r2SCAN ΔSCF gives Sb on Ge's site in diamond-cubic Ge (Fd-3m) (at the measured lattice, charge +1, atom: Ge with 3 Ge at 2.44 to 2.45 Å and 1 Sb at 2.62 Å, 2.6 Å from the defect) (remark: such values missed their lab check; one k-point can split like atoms by about 0.3 eV) a Ge 2p XPS chemical shift relative to the defect-free host of 0.42 eV, an initial-state Ge 2p binding-energy shift with respect to the pristine crystal of 0.44 eV and a final-state relaxation contribution to the Ge 2p BE shift from the perfect-lattice value of -0.02 eV.